* rock-salt MgO, complex of a substitutional nitrogen impurity at the oxygen site and a substitutional titanium impurity at the magnesium site, charge -1, spin 1, about C2 symmetry, nucleus: O with 5 Mg at 2.02 to 2.14 Å and 1 Ti at 2.20 Å, 2.2 Å from the atom with the most spin, mean of 2 alike: HSE smallest-magnitude principal value of the ¹⁷O hyperfine tensor 0.62 MHz, intermediate-magnitude principal value of the ¹⁷O hyperfine tensor -1.74 MHz, largest-magnitude principal value of the ¹⁷O hyperfine tensor 3.51 MHz, core-polarization contribution to the ¹⁷O isotropic hyperfine coupling constant 1.16 MHz
* bixbyite O3Y2, complex of a substitutional nitrogen impurity at the oxygen site and a substitutional nitrogen impurity at the oxygen site, charge +2, spin 1, about C2 symmetry, nucleus: O with 4 Y at 2.17 to 2.36 Å, 4.66 Å from the atom with the most spin, mean of 2 alike: HSE smallest-magnitude principal value of the ¹⁷O hyperfine tensor -0.67 MHz, intermediate-magnitude principal value of the ¹⁷O hyperfine tensor -0.73 MHz, largest-magnitude principal value of the ¹⁷O hyperfine tensor -1.89 MHz, core-polarization contribution to the ¹⁷O isotropic hyperfine coupling constant 0.30 MHz
* baddeleyite-type HfO2, complex of a substitutional tin impurity at the hafnium site and a substitutional titanium impurity at the hafnium site, charge +1, spin 1/2, about C1 symmetry, nucleus: O with 1 Ti at 1.89 Å and 2 Hf at 2.16 to 2.21 Å, 2.58 Å from the atom with the most spin: HSE smallest-magnitude principal value of the ¹⁷O hyperfine tensor -0.91 MHz, intermediate-magnitude principal value of the ¹⁷O hyperfine tensor -1.72 MHz, largest-magnitude principal value of the ¹⁷O hyperfine tensor -47.1 MHz, core-polarization contribution to the ¹⁷O isotropic hyperfine coupling constant 13.2 MHz
* argutite (GeO2), substitutional technetium impurity at the germanium site, charge -1, spin 1, about D2h symmetry, nucleus: O with 3 Ge at 1.85 to 1.93 Å, 3.47 Å from the atom with the most spin, mean of 4 alike: HSE smallest-magnitude principal value of the ¹⁷O hyperfine tensor -0.33 MHz, intermediate-magnitude principal value of the ¹⁷O hyperfine tensor -0.57 MHz, largest-magnitude principal value of the ¹⁷O hyperfine tensor -1.26 MHz, core-polarization contribution to the ¹⁷O isotropic hyperfine coupling constant -0.01 MHz
* α-Al2O3 [R-3c], La on Al's site next to interstitial H, charge 0, spin 1/2, about C1 symmetry, nucleus: O with 4 Al at 1.87 to 1.97 Å and 1 H at 2.02 Å, 2.02 Å from the atom with the most spin: HSE (remark: this charge is never the stable one) smallest-magnitude principal value of the ¹⁷O hyperfine tensor -32.5 MHz, intermediate-magnitude principal value of the ¹⁷O hyperfine tensor -32.6 MHz, largest-magnitude principal value of the ¹⁷O hyperfine tensor -63.5 MHz, core-polarization contribution to the ¹⁷O isotropic hyperfine coupling constant 7.68 MHz
* β-Ga2O3 [C2/m, no. 12], complex of a substitutional aluminum impurity at the gallium site and a substitutional zinc impurity at the gallium site, charge +1, spin 1, on the Ga site with 4 O at a mean 1.84 Å and the Ga site with 6 O at a mean 2.00 Å, about C1 symmetry, nucleus: O with 3 Ga at 1.86 to 2.01 Å, 2.41 Å from the atom with the most spin: HSE smallest-magnitude principal value of the ¹⁷O hyperfine tensor -5.45 MHz, intermediate-magnitude principal value of the ¹⁷O hyperfine tensor -5.58 MHz, largest-magnitude principal value of the ¹⁷O hyperfine tensor -59.7 MHz, core-polarization contribution to the ¹⁷O isotropic hyperfine coupling constant 15.4 MHz
* GaInO4Zn [P2/m, no. 10], complex of a substitutional hafnium impurity at the indium site and a substitutional lithium impurity at the zinc site, Ga and Zn ordered in rows, charge +1, spin 1/2, on the In site with 6 O at a mean 2.19 Å, about C1 symmetry, nucleus: O with 2 Ga at 1.91 to 2.11 Å and 2 Zn at 1.98 to 2.02 Å, 2.67 Å from the atom with the most spin: HSE smallest-magnitude principal value of the ¹⁷O hyperfine tensor 1.64 MHz, intermediate-magnitude principal value of the ¹⁷O hyperfine tensor 1.74 MHz, largest-magnitude principal value of the ¹⁷O hyperfine tensor -23.8 MHz, core-polarization contribution to the ¹⁷O isotropic hyperfine coupling constant 6.95 MHz
* monoclinic O2Zr, substitutional scandium impurity at the zirconium site, charge 0, spin 1/2, about C1 symmetry, nucleus: O with 3 Zr at 2.04 to 2.18 Å, 2.82 Å from the atom with the most spin: HSE (remark: a lower, rearranged state exists) smallest-magnitude principal value of the ¹⁷O hyperfine tensor 0.35 MHz, intermediate-magnitude principal value of the ¹⁷O hyperfine tensor 0.74 MHz, largest-magnitude principal value of the ¹⁷O hyperfine tensor -21.5 MHz, core-polarization contribution to the ¹⁷O isotropic hyperfine coupling constant 6.15 MHz
* hexagonal La2O3, complex of a substitutional hafnium impurity at the lanthanum site and an oxygen self-interstitial, charge +2, spin 1/2, about C1 symmetry, nucleus: O with 1 O at 1.44 Å, 1 Hf at 2.27 Å and 3 La at 2.46 to 3.14 Å, part of the defect, 4.08 Å from the atom with the most spin: HSE smallest-magnitude principal value of the ¹⁷O hyperfine tensor 0.26 MHz, intermediate-magnitude principal value of the ¹⁷O hyperfine tensor 0.63 MHz, largest-magnitude principal value of the ¹⁷O hyperfine tensor -1.47 MHz, core-polarization contribution to the ¹⁷O isotropic hyperfine coupling constant 0.50 MHz
* α-quartz SiO2 [P3221], Ge on Si's site next to Sn on Si's site, charge -1, spin 1/2, about C1 symmetry, nucleus: O with 1 Si at 1.61 Å and 1 Ge at 1.75 Å, 3.33 Å from the atom with the most spin: HSE (remark: a lower, rearranged state exists) smallest-magnitude principal value of the ¹⁷O hyperfine tensor -33.1 MHz, intermediate-magnitude principal value of the ¹⁷O hyperfine tensor -33.5 MHz, largest-magnitude principal value of the ¹⁷O hyperfine tensor -39.0 MHz, core-polarization contribution to the ¹⁷O isotropic hyperfine coupling constant 0.42 MHz
* rutile O2Sn [P42/mnm, no. 136], complex of a substitutional niobium impurity at the tin site and a tin vacancy, charge -2, spin 1/2, about C1 symmetry, nucleus: O with 2 Sn at 2.06 to 2.10 Å, with the most spin: HSE smallest-magnitude principal value of the ¹⁷O hyperfine tensor 81.2 MHz, intermediate-magnitude principal value of the ¹⁷O hyperfine tensor 85.3 MHz, largest-magnitude principal value of the ¹⁷O hyperfine tensor -317 MHz, core-polarization contribution to the ¹⁷O isotropic hyperfine coupling constant 114 MHz
* HfO4Zr [Pc, no. 7], complex of a substitutional nitrogen impurity at the oxygen site and a substitutional tantalum impurity at the hafnium site, polar orthorhombic phase, Hf and Zr in alternate (001) planes, charge +1, spin 1/2, on the O site with 2 Hf and 1 Zr at a mean 2.11 Å, about C1 symmetry, nucleus: O with 2 Zr at 2.03 to 2.15 Å and 1 Hf at 2.14 Å, 2.86 Å from the atom with the most spin: HSE (remark: this charge is never the stable one) smallest-magnitude principal value of the ¹⁷O hyperfine tensor -3.66 MHz, intermediate-magnitude principal value of the ¹⁷O hyperfine tensor -3.74 MHz, largest-magnitude principal value of the ¹⁷O hyperfine tensor -13.5 MHz, core-polarization contribution to the ¹⁷O isotropic hyperfine coupling constant 2.49 MHz